Simulation summary

Calculations on Bi₃Te₄ (space group R3̄m, #166) with r2SCAN, from the Fermi surface yield a mean plasma frequency in r2SCAN of 4.25 eV.
Calculations on AuGeP (space group R3m) with r2SCAN yield a volume of 21.8 Å³/atom.
Calculations on Ti3BeB5 (space group Amm2) with r2SCAN yield a net moment of 0.00 μB/atom.
Calculations on the (11̄2) facet of CsBr₂Cl₅ (space group P1̄, #2) with r2SCAN+rVV10 yield a surface energy of 0.19 J/m2.
With PBEsol, we obtain for AlB₂ (space group P6/mmm, #191) a bulk modulus of 191 GPa. In experiments on it, the bulk modulus is 170 GPa.
Calculations on the (100) facet of OF₂ (space group Imm2, #44) with r2SCAN+rVV10 yield a surface energy of 0.06 J/m2.
Calculations on Tl₂Pb₂O₃ (space group C2/c, #15) (temperature: 300) with r2SCAN yield a lattice thermal conductivity along c at 300 K by the Boltzmann equation in r2SCAN of 1.21 W/(m K).
With r2SCAN, we obtain for Be2NbN3 (space group Cc) a volume of 9.7 Å³/atom.
With r2SCAN+rVV10, we obtain for the (010) surface of In3AsTe3 (space group Cm) an ionization energy of 5.07 eV.
With r2SCAN, we obtain for CuIn₇Se₁₀ (space group P1, #1) a volume of 30.0 Å³/atom.
Calculations on Ti₇MoN₈ (space group R3m, #160) (no spin) with r2SCAN yield an energy of formation of -1.75 eV/atom.
With r2SCAN, we obtain for the (103) facet of ZrCuSiAs-type LaZnAsO (space group P4/nmm, #129) (remark: may be polar) a surface energy of 0.88 J/m2.
With r2SCAN, we obtain for Mo₂O₃N (space group P2₁, #4) a net moment of 0.00 μB/atom.
Calculations on LiSbO₂ (space group C2/c, #15) with r2SCAN yield a net moment of 0.00 μB/atom.
Calculations on Hf₂Co₂SnTe (space group P4̄m2, #115) (temperature: 300) with Boltzmann equation in r2SCAN+rVV10 yield a mean lattice thermal conductivity in r2SCAN with dispersion forces at 300 K of 18.2 W/(m K), a lattice thermal conductivity in its worst direction at 300 K by the Boltzmann equation in r2SCAN of 18.23 W/(m K), a ratio of the best direction's lattice thermal conductivity to the worst's at 300 K by the Boltzmann equation in r2SCAN of 1.00, a mean width of the phonons, as a share of their frequency, at 300 K by the Boltzmann equation in r2SCAN of 0.51 % and a share of the lattice thermal conductivity that is tunnelling between modes at 300 K by the Boltzmann equation in r2SCAN of 0.52 %.
Calculations on CsBa₂I₅ (space group P2₁/c, #14) with r2SCAN+rVV10 yield a change of the mean refractive index with pressure of 47.18 10⁻³ per GPa, a largest stress-optic coefficient of 13 per TPa, a largest acousto-optic figure of merit for longitudinal sound of 63.70 10⁻¹⁵ s³/kg and a largest Brillouin figure n⁷p²/ρv of 585.8 10⁻⁹ m² s/kg.
Calculations on the (110) facet of CuZn₂AlS₄ (space group I4̄, #82) with r2SCAN (remark: may be polar) yield a surface energy of 0.71 J/m2.
Calculations on WTeSe (space group P6̄m2, #187) (start: r²SCAN) with GW (G0W0 from r2SCAN) yield a calculated band gap of 1.02 eV.
Calculations on W₃Si₂O₁₃ (space group R3̄, #148) with r2SCAN yield a density of 5.24 g/cm³, an energy above competing phases of 47 meV/atom and a cohesive energy of 6.40 eV/atom.
Calculations on NaBiTeSe (space group R3̄m, #166) with r2SCAN+rVV10 yield a lattice thermal conductivity along a at 300 K by the Boltzmann equation in r2SCAN of 1.38 W/(m K), a lattice thermal conductivity along b at 300 K by the Boltzmann equation in r2SCAN of 1.38 W/(m K), a lattice thermal conductivity along c at 300 K by the Boltzmann equation in r2SCAN of 0.74 W/(m K), a free path beyond which half of the heat is carried at 300 K by the Boltzmann equation in r2SCAN of 8.5 nm, a mean lattice thermal conductivity with one isotope of each element at 300 K by the Boltzmann equation in r2SCAN of 1.17 W/(m K) and a share of the heat-carrying phonons' scattering that is by four-phonon collisions at 300 K by the Boltzmann equation in r2SCAN of 10.4 %.
Calculations on the (0001) surface of Ac5Pb3Ge (space group P63/mcm) with r2SCAN yield a surface energy of 0.69 J/m2.
Calculations on SnSi (space group F4̄3m, #216) with HSE06 yield a calculated least direct gap of 1.29 eV.
With PBEsol, we obtain for Cu7Ge2 (space group P-62m) a volume of 12.3 Å³/atom.
Calculations on Ca4Bi2O (space group I4/mmm) with r2SCAN yield a net moment of 0.00 μB/atom.